Simulation summary

Q: What does Boltzmann equation in r2SCAN+U give for monoclinic Cr₃Ta₈O₂₄ (P2/m, no. 10) (temperature: 300) (remark: without scattering by electrons or spins; metallic, and in good metals electrons carry most of the heat; the lattice part leaves out scattering by electrons, so may be too high)?
A: The isotropically averaged lattice contribution to the thermal conductivity at 300 K (DFT+U, r2SCAN functional) is 6.17 W/(m K), the smallest principal value of the lattice thermal conductivity tensor at 300 K from the Boltzmann transport equation with r²SCAN+U is 5.57 W/(m K) and the lattice thermal conductivity anisotropy κ_max/κ_min at 300 K (r2SCAN+U, BTE) is 1.23.

Q: What does DFT-r2SCAN give for Ba2SrTeO6 (R-3)?
A: The optical dielectric constant is 3.63, the wavenumber of the lowest optical phonon at the Γ point is 35 1/cm and the frequency of the highest optical mode at the Γ point (LO–TO splitting included) is 727 1/cm.

Q: What does DFT-HSE06 give for Ga4Al2O9 (P-3c1)?
A: The E_f is -2.33 eV atom⁻¹.

Q: What does DFT-r2SCAN give for orthorhombic GdRhIn₂ (Cmcm, no. 63)?
A: The volume per atom is 21.9 Å³ per atom.

Q: What does DFT-PBEsol give for KBaCu2Te4 (I4mm) (wavelength: 633, thickness: 10)?
A: The redness (a*) is 1, the color coordinate b* is -19, the metric chroma (C*) is 19, the solar absorptance of a flat surface is 51 %, the T_vis (daylight, 10 nm thick film) is 68 % and the width of the photon-energy range with indefinite permittivity is 1.52 eV.

Q: What does DFT-r2SCAN give for a L-Mg₂NF(100) slab?
A: The specific surface energy is 1.08 J m⁻².

Q: What does r2SCANh give for rhombohedral Li₇TaO₆ (R3, no. 146)?
A: The theoretical band gap E_g is 5.94 eV.

Task: estimate the DFT-PBEsol result for orthorhombic Nb₅Ge₄ (Pnma, no. 62).
Answer: magnetization M 0.00 μB per atom

Task: estimate the Meep, on PBEsol result for Nb6Mo5Pt (Immm) (gap: HSE06).
Answer: mask-induced best-focus difference between two pitches 13.5 nm and image contrast of the mask's dense lines 91.1 %

Task: estimate the Boltzmann equation in r2SCAN result for orthorhombic BaUO₄ (barium monouranate) (Pbcm, no. 57).
Answer: relative coherence contribution to the lattice thermal conductivity at 300 K (r2SCAN) 12.35 %, highest-to-lowest directional ratio of lattice thermal conductivity κ_l at 300 K obtained by solving the BTE with r2SCAN force constants 1.59, lattice thermal conductivity along the least conductive direction at 300 K (BTE, r2SCAN) 2.00 W/(m K), mean relative phonon linewidth at 300 K (r2SCAN) 2.6 % and mean κ_lat at T = 300 K obtained by solving the phonon Boltzmann equation with r2SCAN force constants 2.78 W/(m K)

Task: estimate the r2SCAN+rVV10 result for monoclinic LaNb₇O₁₂ (P2₁/c, no. 14).
Answer: magnetization M 0.00 μB per atom

Q: What does DFT-r2SCAN give for YbVO3 (Pnma)?
A: The modulus of rigidity (G) is 85 GPa and the tensile modulus is 223 GPa.